L-Mg2NF, Al-on-Mg substitution, in the growth regime where the defect forms most readily by r²SCAN with HSE06 band edges → formation energy with Fermi level at valence band top (charge +1) -1.28 eV, formation energy with Fermi level at valence band top (charge 0) 2.28 eV, formation energy with Fermi level at valence band top (charge -1) 6.20 eV